First-principles data

formula  space group  system  theory  remark  formation enthalpy [eV per atom]  experimental value
tetragonal silicon carbide  P-4m2  -  RPA@r2SCAN  -  0.58  SiC (phase not stated): formation enthalpy = -65.3 kJ/mol (298 K, marked uncertain)
BeHgCuTe3  Imm2  -  PET-OMat-S (machine-learned potential)  -  -0.15  -
Au3Ag4Cu2In3  P3m1  -  SevenNet-l3i5 (machine-learned potential)  -  0.06  -
BaPbRuGe2  I4mm  -  r2SCAN meta-GGA  -  -0.32  -
trigonal TiZrVS6  P3m1  -  GGA-PBEsol  doubtful: it includes the strain energy of another functional's geometry  -1.29  -
orthorhombic La3Rh4Si4  Immm  -  GGA-PBEsol  -  -1.03  -
hexagonal V2GaSi  P63/mmc  -  MS-PBEl  doubtful: it includes the strain energy of another functional's geometry  0.02  -
Ge2TiSnO6  Fm-3m  -  SevenNet-0 (machine-learned potential)  -  -1.47  -
tetragonal Ag4Ge  P4/nbm  -  PET-OMAD-S (machine-learned potential)  -  0.14  -
tetragonal LiHg2GaTe4  I-42m  -  r2SCAN meta-GGA  -  -0.47  -
MgCrO3  Cmcm  -  HSE06 hybrid DFT  doubtful: it includes the strain energy of another functional's geometry  -2.21  -
tetragonal Rb2Sc2Bi2S  I4/mmm  -  DFT-LDA  doubtful: it includes the strain energy of another functional's geometry  -1.12  -
rhombohedral Zr2VNi3  R-3m  -  DFT-LDA  -  -0.35  -
orthorhombic Li7Cu  Pmmm  -  HSE06 hybrid DFT  doubtful: it includes the strain energy of another functional's geometry  0.01  -
cubic Sc4Ir3RhPt4Zn4  P-43m  -  r2SCAN meta-GGA  -  -0.87  -
hexagonal Ni3AuSn2  P6/mmm  33% unlike-species pairs, P6/mmm ordering  mBEEF  doubtful: it includes the strain energy of another functional's geometry  -0.18  -
Pb3HgS2Se2  R3m  -  r2SCAN meta-GGA  -  -0.39  -
cubic Nb7Ru  Im-3m  -  GGA-PBEsol  -  -0.12  -
cubic WCd12  Im-3  -  MACE-MPA-0 (machine-learned potential)  -  0.21  -
trigonal CoCu3Sn4  P-3m1  -  BLYP  doubtful: it includes the strain energy of another functional's geometry  0.13  -
orthorhombic Lu2AuCu  Pmc21  -  GGA-PBEsol  -  -0.55  -
monoclinic CoCuNi4Al8  P2/m  -  r2SCAN meta-GGA  -  -0.56  -
KMn2Br7  Cmmm  -  r2SCAN+rVV10  not the ground state; doubtful: it includes the strain energy of another functional's geometry  -1.26  -
Ag2Cu7  P-31m  -  r2SCAN+rVV10  -  0.10  -
orthorhombic SrCuCd2F8  Cmmm  -  r2SCAN meta-GGA  -  -2.68  -
tetragonal BaSrAu2S2Br2  P4mm  -  r2SCAN meta-GGA  -  -1.34  -
tetragonal TlInAl2Po4  P4/mcc  -  AM05  doubtful: it includes the strain energy of another functional's geometry  -0.19  -
cubic Tl2AgRhCl6  Fm-3m  -  DFT-LDA  doubtful: it includes the strain energy of another functional's geometry  -0.94  -
trigonal KTlZn2As2  P-3m1  -  vdW-DF-cx  -  -0.25  -
Ti2CoSb  P21/m  -  HSE06 hybrid DFT  -  -0.32  -
TiNbMn4  P-3m1  -  r2SCAN meta-GGA  doubtful: it includes the strain energy of another functional's geometry  0.04  -
triclinic MgLiCuSnSTe3  P1  -  HSE06 hybrid DFT  -  -0.68  -